Calculated properties

| compound | symmetry | system | functional | remark | result |
|---|---|---|---|---|---|
| Mg3RhAl3Si2 | P31m, trigonal | neutral point defect Mg_Al, 54 atoms per supercell | r2SCAN | - | mean outward relaxation of the nearest neighbours around the defect 0.032 Å; greatest distance moved by any host atom 0.104 Å |
| CaPt7Bi2P2 | I4/mmm | neutral P vacancy, 24-atom cell | r2SCAN | - | mean outward relaxation of the nearest neighbours around the defect -0.356 Å; greatest distance moved by any host atom 0.996 Å |
| Na2TiTeO6 | R-3, rhombohedral | neutral point defect Ti_Te, 40 atoms per supercell | r2SCAN | - | mean outward relaxation of the nearest neighbours around the defect -0.021 Å |
| RuCoAl | F-43m | neutral Al-on-Ru antisite, 24-atom cell | PBEsol | - | mean outward relaxation of the nearest neighbours around the defect 0.064 Å; greatest distance moved by any host atom 0.110 Å |
| Y6Rh5Pd | Cmmm, orthorhombic | neutral point defect V_Y (next to 2 Pd and 6 Rh), 36 atoms per supercell | r2SCAN | - | mean outward relaxation of the nearest neighbours around the defect 0.172 Å; greatest distance moved by any host atom 0.416 Å |
| Ta4Rh3 | P6/mmm, hexagonal | neutral point defect V_Rh, 28 atoms per supercell | r2SCAN | - | mean outward relaxation of the nearest neighbours around the defect -0.023 Å; greatest distance moved by any host atom 0.106 Å |
| ScInGaN3 | C2, monoclinic | neutral point defect Sc_In (site 1 of 2), 36 atoms per supercell | r2SCAN | - | mean outward relaxation of the nearest neighbours around the defect -0.037 Å; greatest distance moved by any host atom 0.062 Å |
| TaWMo2N4 | C2, monoclinic | neutral point defect W_Mo (site 2 of 2), 24 atoms per supercell | r2SCAN | - | mean outward relaxation of the nearest neighbours around the defect -0.028 Å; greatest distance moved by any host atom 0.031 Å |
| NaHF2 | Pnnm, orthorhombic | neutral point defect V_H, 32 atoms per supercell | PBEsol | - | mean outward relaxation of the nearest neighbours around the defect -0.157 Å; greatest distance moved by any host atom 0.157 Å |
| SrMnBi2 | C2, monoclinic | neutral point defect V_Mn (site 1 of 2), 32 atoms per supercell | PBEsol | - | mean outward relaxation of the nearest neighbours around the defect -0.206 Å; greatest distance moved by any host atom 0.272 Å |
| Y3IrPd2Al3 | P31m, trigonal | neutral point defect Al_Y, 27 atoms per supercell | r2SCAN | - | mean outward relaxation of the nearest neighbours around the defect -0.109 Å; greatest distance moved by any host atom 0.311 Å |
| SrAuBi | P6_3mc, hexagonal | neutral point defect V_Bi, 24 atoms per supercell | PBEsol | - | mean outward relaxation of the nearest neighbours around the defect -0.194 Å; greatest distance moved by any host atom 0.215 Å |
| Ti2NiZn5 | I4/mmm, tetragonal | neutral point defect Ti_Zn (next to 4 Ni and 8 Zn), 32 atoms per supercell | r2SCAN | - | mean outward relaxation of the nearest neighbours around the defect 0.023 Å; greatest distance moved by any host atom 0.057 Å |
| Ta4Mn5Al | P4/mmm, tetragonal | neutral point defect V_Ta (8-fold site), 40 atoms per supercell | r2SCAN | doubtful: the reference from which the result counts may be unsound | mean outward relaxation of the nearest neighbours around the defect 0.026 Å; greatest distance moved by any host atom 0.223 Å |
| In2GaAlN4 | P-42m, tetragonal | neutral point defect V_Ga, 32 atoms per supercell | r2SCAN | - | mean outward relaxation of the nearest neighbours around the defect 0.338 Å; greatest distance moved by any host atom 0.339 Å |
| ordered AlP0.25Sb0.75 | R3m, rhombohedral | neutral point defect V_Al (site 1 of 4), 32 atoms per supercell | r2SCAN | - | mean outward relaxation of the nearest neighbours around the defect -0.204 Å; greatest distance moved by any host atom 0.243 Å |